DFT results

the gas-phase reaction Pt(MeCp)Me3 → Pt(MeCp)Me2 + Me was studied in ωB97M(2)//PBE0-D3(BJ) (remark: not checked against measurements), where its ΔH_diss(298 K) of the bond equals 231.6 kJ/mol.

Within PBE0-D3(BJ), the gas-phase reaction BMe2(SiH3) → BMe2 + SiH3 (remark: not checked against measurements) is found to have a ΔH_diss(298 K) of the bond of 339.4 kJ/mol and a molar reaction entropy Δ_rS_m at 298 K and 1 bar of 153 J/(mol K).

Within PBE0-D3(BJ), the gas-phase reaction InMe2(OSiMe3) → InMe2 + OSiMe3 (remark: not checked against measurements) is found to have a ΔH_diss(298 K) of the bond of 392.2 kJ/mol and a molar reaction entropy Δ_rS_m at 298 K and 1 bar of 177 J/(mol K).

the gas-phase reaction WI5 → WI4 + I was studied in ωB97M(2)//PBE0-D3(BJ), where its ΔH_diss(298 K) of the bond equals 130.1 kJ/mol.

the gas-phase reaction V(NHtBu)4 → V(NHtBu)3 + NHtBu was studied in r2SCAN-D4//PBE0-D3(BJ) (remark: not checked against measurements), where its ΔH_diss(298 K) of the bond equals 310.2 kJ/mol.

Within PBE0-D3(BJ), the gas-phase reaction MnCp(CO)2(SMe2) → MnCp(CO)(SMe2) + CO (remark: this method missed its lab check) is found to have a ΔH_diss(298 K) of the bond of 168.8 kJ/mol and a molar reaction entropy Δ_rS_m at 298 K and 1 bar of 186 J/(mol K).

the gas-phase reaction Sn(NMe2) → Sn + NMe2 was studied in CCSD(T)//PBE0-D3(BJ) (remark: not checked against measurements; spin-orbit coupling is treated only roughly), where its ΔH_diss(298 K) of the bond equals 235.9 kJ/mol.

Within r2SCAN-D4//PBE0-D3(BJ), the gas-phase reaction Zr(tBu)(NMe2)3 → Zr(NMe2)3 + tBu (remark: not checked against measurements) is found to have a ΔH_diss(298 K) of the bond of 227.7 kJ/mol.

Within PBE0-D3(BJ), the gas-phase reaction Ta(NtBu)(NEt2)3 → Ta(NtBu)(NEt2)2 + NEt2 (remark: not checked against measurements) is found to have a ΔH_diss(298 K) of the bond of 366.9 kJ/mol and a molar reaction entropy Δ_rS_m at 298 K and 1 bar of 212 J/(mol K).

the gas-phase reaction RuF4 → RuF3 + F was studied in ωB97M(2)//PBE0-D3(BJ) (remark: not checked against measurements), where its ΔH_diss(298 K) of the bond equals 336.3 kJ/mol.

Within PBE0-D3(BJ), the gas-phase reaction TaBr2 → TaBr + Br (remark: a ground state's spin is unsure; spin-orbit coupling is treated only roughly) is found to have a ΔH_diss(298 K) of the bond of 468.5 kJ/mol and a molar reaction entropy Δ_rS_m at 298 K and 1 bar of 119 J/(mol K).

Within CCSD(T)//PBE0-D3(BJ), the gas-phase reaction GaCl3(NH2Me) → GaCl3 + MeNH2 is found to have a ΔH_diss(298 K) of the bond of 149.2 kJ/mol.